Compound & Symmetry & Functional & Density of states within about 0.4 eV of the Fermi level [states/eV per atom] \\
\hline
tin molybdenum sulfide SnMoS4 & I41md & mBEEF & 0.464 \\